DFT results

## B20 PtAl [P213], (001) surface, 9.8 Å film
PW91 results
electronic density of states near the Fermi level (within about 0.2 eV): 0.288 states/eV per atom

## GaAlSb2 [#8], Al-site Hg, -1.5% (11-20) epitaxial strain, dopant fraction 1/8
DFT (PBE) results
calculated E_LUMO − E_HOMO: 0.000 eV

## InVSe4 [#31]
DFT (LDA) results
electronic density of states near the Fermi level (within about 0.4 eV): 0.571 states/eV per atom

## Cs2LiCl3 [Cmcm]
DFT (PBE) results
lattice parameter a: 4.289 angstrom
unit-cell parameter b: 23.41 angstrom
c-axis lattice parameter: 7.878 angstrom
volumetric mass density: 3.183 g/cm3
average distance from each atom to its closest neighbor: 2.786 angstrom
shortest interatomic contact: 2.397 angstrom

## Ba2FeNbO6 [#123], O-site N (next to 2 Nb), x_N = 16.7%
DFT (PBE) results
electronic density of states near the Fermi level (within about 0.4 eV): 0.289 states/eV per atom
degree of spin polarisation around EF: -22.42 %
total magnetization of the cell: 3.432 Bohr magnetons
largest atomic spin magnetic moment: 2.818 Bohr magnetons

## SnSi4C5 [#156], neutral C vacancy (site 4 of 5), vs. pure elements, 30 atoms/cell
PBE+D3(BJ) results
remark: doubtful: it includes the strain energy of another functional's geometry
energy of formation: 4.4 eV

## NaBiF4 [R-3m], Cd substituting for Bi, 1 in 4
DFT (r2SCAN) results
calculated largest gap near EF: 5.137 eV
calculated E_LUMO − E_HOMO: 0.000 eV

## WSeTe [#8], W-site vanadium (next to 1 Se and 5 Te), 1 in every 8 substituted
PBE+D3(BJ) results
substitution energy: -0.4 eV